1. wurtzite GaN, F-Ca pair ($\mathrm{F_{i}}$–$\mathrm{Ca_{Ga}}$), charge -2, atom: Ca with 1 F at 2.08 Å and 4 N at 2.23 to 2.34 Å, part of the defect: r2SCAN ΔSCF (remark: such values missed their lab check, which had only other elements) Ca 2p core-level binding energy shift relative to substitutional Ca on the Ga site in charge state -1 -0.40 eV, initial-state Ca 2p binding-energy shift with respect to the Ca_Ga defect with charge -1 -0.46 eV, final-state contribution to the Ca 2p core-level shift relative to Ca on the Ga site in charge state -1 0.06 eV